(110) SnGe3 surface [I-42d, No. 122], hydrogen-terminated film, 10.4 Å thick
functional: mBEEF
electron affinity χ: 3.9 eV

(010) VCr surface [Cmmm, No. 65], 10.4 Å thin film
functional: mBEEF
surface energy σ: 2.9 J m-2

(100) CaPt2GaSi surface [P4/nmm, No. 129], 4.1 Å thin film
functional: TM
electron work function: 3.8 eV

Cd6HgTe7 [P1, No. 1], neutral Cd-site vacancy (VCd) (site 4 of 6), 28-atom host supercell, chemical potentials taken from the elemental phases
functional: PBEsol
defect formation enthalpy ΔHf: 2.4 eV